{"formula": "a-InGaZnO (In:Ga:Zn = 1:1:2)", "case": "O atom (bonded to 1 In and 3 Zn; 3.71 Å from the defect) at an O vacancy holding one H (charge +1; as H on metal; the missing O was bonded to 1 In and 3 Zn; nearest metals Zn at 1.8 Å, In at 2.1 Å, Zn at 2.3 Å, Zn at 2.5 Å and Zn at 3.6 Å)", "xc": "r2SCAN", "remark": "such values missed their lab check; a learned potential made the glass", "quadrupole coupling C_Q of ¹⁷O [MHz]": 2.86, "field-gradient asymmetry η": 0.32}
{"formula": "Si3N4 with an overlayer of SiO2 (model 2)", "case": "O atom (bonded to 3 Si at 1.80 to 1.86 Å; 1.8 Å from the defect's centre; 2.1 Å into the amorphous Si3N4 from the interface) at a Si dangling bond (backed by three N) (charge +1; 2.0 Å into the amorphous Si3N4 from the interface) in a stack", "xc": "r2SCAN ΔSCF on HSE06 geometries", "remark": "atoms' shifts narrowly missed their lab check; one small model of the interface; includes this model's interface dipole", "core-level O 1s binding-energy shift (relative to the mean line inside the amorphous SiO2 without the defect) [eV]": 1.39}
{"formula": "GaEt3 adsorbed on bare anatase TiO2(101)", "case": "molecularly adsorbed at 0.86 per nm²", "xc": "r2SCAN+rVV10", "net Bader charge on the adsorbate [e]": 0.05, "vacuum level shift on adsorption [eV]": -0.13}
{"formula": "the gas-phase dissociative ionization e⁻ + GaF2Br → GaF2 + Br⁺ + 2 e⁻", "xc": "ωB97M-V//ωB97X-D3(BJ)", "remark": "not checked against measurements", "thermochemical threshold energy at 0 K [eV]": 15.17}
{"formula": "the reaction cyclo[CH(SiH2)CHCHCHCH]* → (Cp)* + SiH2* on Si-terminated MnP-type RhSi(011) (axes b < a < c)", "xc": "harmonic transition-state theory on rev-vdW-DF2", "remark": "this method missed its lab check on barriers", "log10 of the forward rate constant in s⁻¹ (200 °C)": 5.9, "log10 of the forward rate constant in s⁻¹ (300 °C)": 7.4, "log10 of the forward rate constant in s⁻¹ (400 °C)": 8.4, "log10 of the backward rate constant in s⁻¹ (300 °C, per site at unit coverages)": 10.7}
{"formula": "gas-phase formation of AlH(NH2NH)(CH3) and CH4 from AlH(CH3)2 and N2H4 by protonolysis", "xc": "transition-state theory with Eckart tunneling on PW6B95-D3(BJ)//ωB97X-D3(BJ)", "remark": "the same calculation in ωB97M-V missed its lab check on rates", "log10 of the rate constant in cm³ molecule⁻¹ s⁻¹ (100 °C, high-pressure limit)": -16.6, "log10 of the rate constant in cm³ molecule⁻¹ s⁻¹ (200 °C, high-pressure limit)": -16.2, "log10 of the rate constant in cm³ molecule⁻¹ s⁻¹ (300 °C, high-pressure limit)": -15.8, "log10 of the rate constant in cm³ molecule⁻¹ s⁻¹ (400 °C, high-pressure limit)": -15.5}
{"formula": "Ta(CH3O)N on N-terminated ε-TaN(10-11)", "xc": "rev-vdW-DF2", "remark": "this method missed its lab check", "formation energy (against Ta(s), CH4(g), H2O(g), NH3(g) and H2(g)) [eV]": -1.66}
{"formula": "*RuCl2(CO)3 → *RuCl(CO)3 + *Cl over Ru(0001)", "xc": "harmonic transition-state theory on r2SCAN+rVV10//rev-vdW-DF2", "remark": "the same calculation in rev-vdW-DF2 missed its lab check on barriers; it probably has a faster way to split; further bonds break past the saddle", "log10 of the forward rate constant in s⁻¹ (200 °C)": 12.1, "log10 of the forward rate constant in s⁻¹ (300 °C)": 12.1, "log10 of the forward rate constant in s⁻¹ (400 °C)": 12.1, "log10 of the backward rate constant in s⁻¹ (300 °C, per site at unit coverages)": 4.5, "log10 of the reaction probability per collision from the gas (300 °C)": 0.0}
{"formula": "unsupported (-101) nanosheet comprising 16 cationic layers of m-ZrO2 (P21/c)", "case": "clean surface", "xc": "r2SCAN+rVV10", "remark": "not checked against measurements", "effective coordination number in cation layer 1 (counted from the surface, mean of both faces)": 4.8, "effective coordination number in cation layer 2 (counted from the surface, mean of both faces)": 6.8, "effective coordination number in cation layer 3 (counted from the surface, mean of both faces)": 6.9, "effective coordination number in cation layer 4 (counted from the surface, mean of both faces)": 6.8, "effective coordination number in cation layer 5 (counted from the surface, mean of both faces)": 6.8, "effective coordination number in cation layer 6 (counted from the surface, mean of both faces)": 6.7}
{"formula": "wurtzite GaN containing 16.7 at.% gadolinium relative to total cations", "case": "0 GPa, Ga40Gd8N48 quasirandom supercell, single configuration", "xc": "HSE06 on r2SCAN+rVV10 geometries", "remark": "this method missed its lab check; 4f levels left out", "calculated band gap (counting any defect levels) [eV]": 3.09}
{"formula": "one Ru atom on free-standing pristine hexagonal bilayer SiO2", "xc": "RPBE on r2SCAN+rVV10 geometries", "remark": "not checked against measurements", "barrier to pass through the sheet from where it lands [eV]": 0.41}
{"formula": "the gas-phase abstraction MoCl4 + CH3 → MoCl3 + CH3Cl", "xc": "ωB97X-D3(BJ)", "reaction entropy at 298 K and 1 bar [J/(mol K)]": 11.6, "zero-point contribution to the reaction enthalpy [kJ/mol]": 17.9}
{"formula": "amorphous In-Zn-O with In:Zn = 1:3", "case": "Zn atom (bonded to 4 O; 2.66 Å from the defect) at interstitial H (charge +1; as a hydroxyl; nearest metals Zn at 2.3 Å, In at 2.5 Å, Zn at 2.7 Å, Zn at 2.7 Å and Zn at 2.8 Å)", "xc": "r2SCAN", "remark": "not checked against measurements; a learned potential made the glass; includes a lasting rearrangement of the glass; without the cell's charged background, about 0.2 eV higher per unit of positive charge; with the core hole its sign may differ", "initial-state Zn 1s binding-energy shift (relative to its element's mean in the defect-free film) [eV]": -0.37, "initial-state Zn 1s binding-energy shift (relative to the same atom without the defect) [eV]": -0.05}
{"formula": "wurtzite ZnO with Mg on 50% of the cation sites", "case": "(0001) film at -3% biaxial strain, one quasi-random Zn24Mg24O48 cell", "xc": "r2SCAN+rVV10", "remark": "this method missed its lab check", "optical permittivity perpendicular to c": 3.38, "optical permittivity along c": 3.50}
{"formula": "MoO2Cl/MoSi2(110) (tetragonal phase, Mo/Si-terminated)", "xc": "detailed balance with unit sticking on optB88-vdW//rev-vdW-DF2", "remark": "the same calculation in rev-vdW-DF2 missed its lab check on binding energies", "log10 of the desorption rate constant in s⁻¹ (200 °C)": -27.9, "log10 of the desorption rate constant in s⁻¹ (300 °C)": -19.8, "log10 of the desorption rate constant in s⁻¹ (400 °C)": -14.2}
{"formula": "wurtzite GaN containing 33.3 at.% lutetium relative to total cations", "case": "(0001)-oriented film at +1% biaxial strain, single Ga32Lu16N48 special quasirandom structure", "xc": "r2SCAN+rVV10", "remark": "not checked against measurements", "longitudinal sound speed along c at open circuit [km/s]": 5.67}
{"formula": "cubic Cu", "sg": "#225", "case": "cleavage along a (111) plane doped with W at Cu sites, W coverage 4.52 atoms nm⁻² or 1 per 4 primitive 1×1 cells, no net cell charge, cleavage through a 2.06 Å interlayer gap", "xc": "r2SCAN", "traction (at a rigid opening of 2.2 Å) [GPa]": 3.98}
{"formula": "bare W(110)", "case": "reaction HfCpCl3 → Hf(C5H5)Cl2* + Cl* (HfCpCl3 = trichloro(cyclopentadienyl)hafnium) at a full inhibitor layer of butanethiol (bound by BuSH → C4H9* + S* + ½ H2; 2.7 per nm²), 1.48 nm² cell, gas at 10 Pa", "xc": "transition-state theory on r2SCAN+rVV10", "remark": "not checked against measurements; no saddle was found; the inhibitors move aside, over an unknown barrier; the product can fall back, so it assumes a further step that takes 1 s; the products lie above the transition state; with estimated vibrations", "log10 of the net rate per site in s⁻¹, ignoring competing reactions (150 °C)": -17.9, "log10 of the net rate per site in s⁻¹, ignoring competing reactions (250 °C)": -17.4, "log10 of the net rate per site in s⁻¹, ignoring competing reactions (350 °C)": -16.9}
{"formula": "a-InGaZnO4 (low density, 5.24 g/cc)", "case": "O atom (of a hydroxyl; neighbours In at 2.12 Å (which has 6 O), In at 2.22 Å (5 O); H at 0.974 Å; 0.97 Å from the defect) at interstitial H (charge -1; as a hydroxyl; nearest metals In at 2.4 Å, In at 2.5 Å, Zn at 2.6 Å, Zn at 2.8 Å and Ga at 3.1 Å)", "xc": "HSE06 ΔSCF on r2SCAN geometries", "remark": "a learned potential made the glass; metals trap two of the electrons, and in HSE06 such forms are almost never as stable as charge +1; includes a lasting rearrangement of the glass; without the cell's charged background, about 0.2 eV higher per unit of positive charge", "core-level O 1s binding-energy shift (relative to its element's mean in the defect-free film) [eV]": 0.61}
{"formula": "a-InGaZnO (In:Ga:Zn = 1:2:1)", "case": "O atom (bonded to 2 Ga and 1 Zn; 3.39 Å from the defect) at an O vacancy (charge +2; the missing O was bonded to 3 Ga; nearest metals Ga at 2.5 Å, Ga at 2.7 Å, Ga at 3.3 Å, Zn at 3.3 Å and Zn at 3.4 Å)", "xc": "LAK on r2SCAN geometries", "remark": "such values missed their lab check; a learned potential made the glass; includes a lasting rearrangement of the glass", "quadrupole coupling C_Q of ¹⁷O [MHz]": 4.33}
{"formula": "zinc-blende BN", "case": "defect pair of a N vacancy and C at the N position, charge +2, atom: B with 1 C at 1.48 Å and 2 N at 1.49 Å, 1.5 Å from the defect", "xc": "HSE06 ΔSCF on r2SCAN geometries", "remark": "such values missed their lab check, which had only other elements", "core-level B 1s binding-energy shift (relative to the perfect crystal) [eV]": 0.29}
{"formula": "Si27C18O45H54 supercell representing low-k OSG (SiCOH) with 2 terminal methyls per 3 Si", "case": "reaction Si-O + NH3 → Si-NH2 + H-O of one molecule with one Si-O bond, attack on Si bonded to 4 O, cleaving one typical 1.61 Å bond to O that bridges 2 Si at 139°", "xc": "PBE0-D3(BJ) on r2SCAN+rVV10 geometries", "remark": "not checked against measurements; the glass is a bond-switching model", "energy of the molecule beside the bond before it reacts (relative to the free gas and the empty glass) [eV]": -0.17}
{"formula": "alpha-quartz SiO2", "case": "defect pair of the Cu interstitial and N at the O position, charge +2, spin 1, about C1 symmetry, nucleus: N with 2 Si at 1.76 to 1.77 Å and 1 Cu at 1.85 Å, part of the defect and with the most spin", "xc": "HSE06", "principal ¹⁴N hyperfine value (smallest in size) [MHz]": -1.06, "principal ¹⁴N hyperfine value (middle in size) [MHz]": 8.55, "principal ¹⁴N hyperfine value (largest in size) [MHz]": 58.5, "core-polarization part of the isotropic ¹⁴N hyperfine coupling [MHz]": -22.1}
{"formula": "otherwise H-covered Si(001)-2×1", "case": "reaction SnH3* → SnH* + H2(g) (elimination from an adsorbed fragment; the group's H leaves with one of its own H atoms) at the two atoms of one dimer (Si-SnH3 and Si-H), 2.36 nm² cell", "xc": "rev-vdW-DF2//r2SCAN+rVV10", "remark": "not checked against measurements; a higher saddle may lie on the way; a lower path may exist; the surface rearranged as it relaxed", "activation barrier [eV]": 1.16, "reverse barrier (from the adsorbed products) [eV]": 0.78}